DFT results

* near-interface V_N, Si3N4 on the polar faces of GaN, interface 2: N-polar GaN(000-1) against Si3N4, site 6.0 Å into GaN with 4 Ga neighbours: TASK (remark: one site in one model; one charge is only metastable; the same calculation in HSE06 missed its lab check) ε(+3/+2) − E_VBM, GaN -0.14 eV, ε(+3/+1) − E_VBM, GaN -0.20 eV, ε(+2/+1) − E_VBM, GaN -0.25 eV
* interstitial H near the interface of Al2O3 on GaN(0001), 5.1 Å into the amorphous Al2O3 from interface 1, the Ga face, (0001), of GaN against Al2O3, bonded to 1 O at charge +1, bonded to 1 Al at charge -1: TASK (remark: one site in one model; one charge is only metastable; includes a wider rearrangement of the stack; the H stays a proton, with its electrons on the stack's own atoms; the same calculation in HSE06 missed its lab check) ε(+1/0) − E_VBM, GaN 4.65 eV
* H_i near the SiO2/GaN(1-100) interface, 5.7 Å into the GaN from interface 1, bonded to 1 Ga + 1 N at charge +1, bonded to 3 Ga at charge -1: HISS (remark: one site in one model; the same calculation in HSE06 missed its lab check) ε(+1/-1) − E_VBM, GaN 3.22 eV
* N vacancy near the interface of Al0.25Ga0.75N strained in-plane to the GaN(0001) lattice, GaN (0001) Ga-face against Al0.25Ga0.75N, interface 1, 1.0 Å into Al0.25Ga0.75N, site bonded to 4 Ga: HISS (remark: one site in one model; the same calculation in HSE06 missed its lab check) ε(+3/+1) − E_VBM, GaN 0.91 eV, ε(+1/0) − E_VBM, GaN 3.65 eV, ε(0/-1) − E_VBM, GaN 3.70 eV